Computed values

At the SevenNet-l3i5 (machine-learned potential) level, ordered Zr0.25Hf0.75Si2 (No. 38) shows a lowest zone-center optical phonon frequency (negative if imaginary) of 94.01 cm⁻¹.